crystal & symmetry & system & theory & ionization potential [eV] \\
\hline
POBr2F & P21/c & (100) surface & r2SCAN+rVV10 & 7.77 \\
Ba(BrO3)2·H2O & No. 15 & (20-1) face & r²SCAN & 7.31 \\
PbFCl-type CaHBr & - & (001) face & r2SCAN+rVV10 & 7.17 \\
ZnCrF5 & No. 15 & (10-2) face & r2SCAN+U & 7.02 \\
CuPt-ordered Ga0.5Al0.5As & - & (11-20) face & r²SCAN & 5.39 \\
bismuthinite (Bi2S3) & - & (100) face & r2SCAN+rVV10 & 5.79 \\
MgCdZn2Se4 & I-42m & (102) surface & r²SCAN & 6.10 \\
YO(OH) & No. 11 & (001) face & r2SCAN+rVV10 & 4.88 \\
Ti2SnO6 & No. 162 & (10-11) face & r2SCAN+U+rVV10 & 7.61 \\
MgTe6O13 & R-3 & (3-1-21) surface & r²SCAN & 5.89 \\
CsMgCl3 & No. 194 & (10-10) face & r2SCAN+rVV10 & 6.50 \\
Ba5Y8Mn4O21 & I4/m & (110) surface & r²SCAN & 2.35 \\